Simulation summary

* Zn atom on the Ga site of a Ga dangling bond backed by three N, near the interface of SiO2 on the polar faces of GaN, at a depth of 0.7 Å in GaN, measured from interface 1 between its Ga face (0001) and SiO2: hybrid DFT (HSE06) (remark: one site in one model; a hybrid's energy for a metal is a doubtful reference; not checked against measurements) passivation reaction energy (negative if exothermic) exchanging atoms with hcp Zn and α-Ga (Fermi level at mid-gap of GaN) 0.63 eV